With RPA+ on r2SCAN's orbitals, we obtain for interstitial manganese diffusion in 3C-SiC (q = +1) (remark: At the highest saddle the closed shell isn't the lowest electronic state; If the spin changes on the way, to 4 unpaired electrons, the barrier in r2SCAN could be as low as 2.45 eV; If the spin changes on the way, to 4 unpaired electrons, the barrier in HSE06 could be as low as 2.24 eV; If the spin changes on the way, to 2 unpaired electrons, the barrier in r2SCAN in the smaller cell could be as low as 3.25 eV; this method missed its lab check) a ΔE_m for three-dimensional migration of 3.78 eV. With CCSD(T) embedded in RPA+, we obtain for Zn migration by the interstitial mechanism in BN (zinc-blende, charge 0) (remark: At the highest saddle the closed shell isn't the lowest electronic state; A doubles amplitude reaches 0.17, so one determinant may be a poor start; this method missed its lab check) a ΔE_m for three-dimensional migration of 4.34 eV.